Calculated properties

crystal & symmetry & theory & density [g/cc] & E$_{compound}$ − E$_{competing}$ phases [meV/atom] \\
\hline
Ba$_5$F$_{29}$Ni$_5$ & P1, No. 1 & r2SCAN+U & 4.67 & 32 \\